Formula & Symmetry & Case & Theory & Remark & Result \\
\hline
amorphous InGaZnO$_{4}$ & - & In atom (with a share of the trapped electrons; neighbours O at 2.06, 2.15 and 2.16 Å; nearest metal In at 2.87 Å; 3.64 Å from the defect) at an O vacancy holding one H (charge -1; as H on metal; the missing O was bonded to 2 In and 1 Zn; nearest metals In at 2.0 Å, In at 2.1 Å, Zn at 2.4 Å, Ga at 2.8 Å and Ga at 2.9 Å) & HSE06 on r2SCAN geometries & such values missed their lab check, which had only other elements; a learned potential made the glass; metals trap two of the electrons, and in HSE06 such forms are almost never as stable as charge +1 & ¹¹⁵In quadrupolar coupling constant C_Q -304 MHz; η$_{Q}$ 0.20 \\
BCl$_{2}$(ads) on Mo(111) & - & - & rev-vdW-DF2 & this method missed its lab check & ΔE$_{f}$ (vs. HCl(g), BH$_{3}$(g), H$_{2}$(g)) -3.33 eV \\
gas-phase reaction Ge2H6 → GeH2(GeH3) + H & - & - & a collision-limit estimate on ωB97M(2)//PBE0-D3(BJ) & not checked against measurements & upper bound on log10(k∞/s⁻¹) at 200 °C -20.7; upper bound on log10(k∞/s⁻¹) at 300 °C -14.0; upper bound on log10(k∞/s⁻¹) at 400 °C -9.3 \\
(101) face of alpha-cristobalite SiO$_{2}$ carrying 4.9 hydroxyls per square nanometre as single silanols & - & surface O atom (bonded to H and Si, and to B of the adsorbate; donating an H bond to O; 0.1 Å below the adsorbate-free surface's top heavy atom) beside intact adsorbed BCl3, coverage 0.61 × 10¹⁴ cm⁻² & PBEsol ΔSCF on r2SCAN+rVV10 geometries & its lab check passed, but had no case like this & O 1s binding energy (referenced to the vacuum level of the adsorbate-free surface, calibrated to one measured line) 540.06 eV; binding energy offset of the oxygen 1s photoemission peak from the substrate's own peak 2.12 eV \\
CuCl$_{2}$ (001) & - & top Cu atom (originally bonded to 4 Cl) carrying 2 NH3, A = 1.67 nm² per surface cell & r2SCAN+rVV10 & a lower magnetic state may exist; a state may be metastable & Bader atomic charge of Cu 1.05 e; Q$_{Bader}$(ligands, total) 0.33 e; outward atomic displacement of Cu 2.41 Å; bond length from the Cu atom to its nearest bonded surface atom 2.29 Å; N$_{b}$(Cu–surface), remaining 3 \\
non-crystalline HfO$_{2}$ with 6.7 F atoms per square nanometre & - & reaction Hf* + F* + C2H6(g) → Hf(C2H5)* + HF(g) at a top Hf atom (originally bonded to 5 F and 1 O), A = 1.19 nm² per surface cell & rev-vdW-DF2//r2SCAN+rVV10 & not checked against measurements; one patch of a glass that a learned potential made; the surface is metastable, as it has a lower form & reaction energy of the ligand's uptake 2.29 eV \\
F_O in a-HfO$_{2}$ between platinum electrodes with (111) surfaces & - & 2.7 angstrom from the electrode's outer atomic plane at interface no. 1, bonding partners 2 Hf and 1 Pt, 9.9×10¹³ per square centimetre & DFT (PBEsol) & one site in one model; not checked against measurements & E$_{f}$ at the electrode's E$_{F}$ (F$_{2}$ and O$_{2}$ molecule references) -0.70 eV \\
the gas-phase dissociative ionization e⁻ + SiMe3(OAc) → SiMe2(OAc)⁺ + CH3 + 2 e⁻ & - & - & PBE0-D3(BJ)//ωB97X-D3(BJ) & not checked against measurements & thermochemical threshold at 0 K 9.08 eV \\
4H-silicon carbide & P6$_{3}$mc & Zn interstitial migration, path: the lowest for long-range travel within one plane, charge 0 & hybrid DFT (HSE06) & a rival form or path lies close; not checked against measurements & activation volume for migration (positive when the barrier increases with pressure) -0.6 Å3; dE_m/dε for in-plane biaxial strain, (001) plane (ε > 0 in tension) 73 meV/%; minimum strain derivative of the migration barrier over orientations, uniaxial stress along [100] (tensile strain positive) 17 meV/%; highest change in migration barrier per unit tensile strain over all orientations, uniaxial stress along [100] 53 meV/% \\
diamond cubic Si & Fd-3m & Co on Si's site, charge +1, no free-carrier scattering, 1e20 defects/cm³ & r2SCAN + T-matrix and Boltzmann transport & this method missed its lab check on dopants that give free carriers & ⟨τ$_{ph}$-def⁻¹⟩ at 1 THz (mass difference only) 0.034 ns⁻¹; ⟨τ$_{ph}$-def⁻¹⟩ at 1.5 THz (mass difference only) 0.20 ns⁻¹; ⟨τ$_{ph}$-def⁻¹⟩ at 2 THz (mass difference only) 0.78 ns⁻¹; ⟨τ$_{ph}$-def⁻¹⟩ at 3 THz (mass difference only) 11 ns⁻¹; ⟨τ$_{ph}$-def⁻¹⟩ at 4 THz (mass difference only) 51 ns⁻¹; ⟨τ$_{ph}$-def⁻¹⟩ at 6 THz (mass difference only) 27 ns⁻¹ \\
zinc-blende SiGe & - & complex formed by a Si vacancy and Ga incorporated on the Si sublattice (V$_\text{Si}$–Ga$_\text{Si}$), atomically ordered alloy, net magnetization 0 μB/cell (q = -1), 1 μB/cell (q = -2) & hybrid DFT (HSE06) & the same atoms are lower as another defect; the spin is unsure; the pair isn't bound at some charges & total mass-weighted distortion ΔQ (-1/-2) 2.52 amu^½ Å; maximum atomic displacement between charge states -1 and -2 0.13 Å \\
reaction Ti(Cp)* → Ti(cyclo[CCHCHCHCH])* + H* on Si-terminated C49-TiSi2(021) (axes a < c < b) & - & - & harmonic transition-state theory on r2SCAN+rVV10//rev-vdW-DF2 & the same calculation in rev-vdW-DF2 missed its lab check on barriers & log10 of the forward rate coefficient in s⁻¹ at 200 °C -8.0; log10 of the forward rate coefficient in s⁻¹ at 300 °C -4.4; log10 of the forward rate coefficient in s⁻¹ at 400 °C -1.9; log10 of the reverse rate coefficient in s⁻¹ per surface site at 300 °C, for unit coverages of the reacting species -2.3 \\
clean tungsten (110) surface & - & bis(ethylbenzene)molybdenum adsorbed on a full inhibitor layer of butanethiol (bound by BuSH → C4H9* + S* + ½ H2; 2.7 per nm²), in-plane cell area 1.48 nm², pressure of the gas 10 Pa & transition-state theory on rev-vdW-DF2//r2SCAN+rVV10 & not checked against measurements; a structure isn't fully relaxed; with estimated vibrations & base-10 logarithm of the equilibrium fractional coverage of the intact adsorbate at 250 °C, without reactions -7.3 \\
otherwise clean AlN(11-20) & - & reaction OH* → O* + H* (decomposition of an adsorbed fragment; the group's H moves to a surface N atom that is three or more bonds from its site, and its O atom bonds to a surface Al atom that is two bonds from its site) at two bonded surface atoms (Al-OH and N-H), lateral cell size 1.07 nm² & rev-vdW-DF2//r2SCAN+rVV10 & not checked against measurements & reaction energy 1.13 eV \\
amorphous ternary oxide containing indium and zinc in a mole ratio of 1 to 1 & - & Zn atom (bonded to 4 O; 3.43 Å from the defect) at an O vacancy holding one H (charge +1; as H on metal; the missing O was bonded to 4 In; nearest metals In at 2.1 Å, In at 2.1 Å, In at 2.4 Å, In at 2.5 Å and In at 3.6 Å) & LAK on r2SCAN geometries & such values missed their lab check; a learned potential made the glass & C_Q(⁶⁷Zn) 14.1 MHz \\
InF$_{3}$ (01-12) & - & ligand transfer F* + AlCl(CH3)2 → Cl* + AlF(CH3)2, which hands Cl to a top In atom (originally bonded to 6 F), A = 1.17 nm² per surface cell & rev-vdW-DF2//r2SCAN+rVV10 & not checked against measurements & adsorption energy E$_{ads}$ prior to reaction, with negative values for exothermic adsorption -1.92 eV; reaction energy from the separated reactants to the separated products, in the surface's lowest form found -0.59 eV \\